Simulation summary

* Ta2N(0001) [P-31m] on top of Cu(111) [Fm-3m], coincidence cell 2: r2SCAN+rVV10 work of separation 4.40 J m⁻², d_min (film–substrate) 2.48 Å, CPD 0.0113 eV
* RuO2(110) [P4_2/mnm] on top of AgCl(100) [Fm-3m]: r2SCAN+rVV10 (remark: this method failed a lab check: work of separation) work of separation 0.891 J m⁻²
* Fm-3m Ag(111) on R-3c Ga2O3(0001): r2SCAN+rVV10 (remark: this method failed a lab check: work of separation) work of separation 1.14 J m⁻²
* AgAlTe2(101) [I-42d] on top of AgCd2GaS4(100) [Pmn2_1]: r2SCAN+rVV10 work of separation 0.582 J m⁻², d_min (film–substrate) 2.23 Å, interface dipole potential -0.352 eV